{"compound": "Ba2Ca2Cu2Ga2O6SeS", "space_group": "Pmma", "method": "HSE06+D3", "calculated electronic band gap [eV]": 1.84}
{"compound": "Ni12Zn9Sn2Ge", "space_group": "P-3m1", "method": "r²SCAN", "calculated electronic band gap [eV]": 0.00}
{"compound": "Zn3Al2Sb2Te3", "space_group": "C2, No. 5", "method": "DD-r2SCANH with spin-orbit coupling", "calculated electronic band gap [eV]": 2.19}
{"compound": "LuYO3", "space_group": "R-3, No. 148", "method": "G0W0 with spin-orbit coupling", "calculated electronic band gap [eV]": 6.38}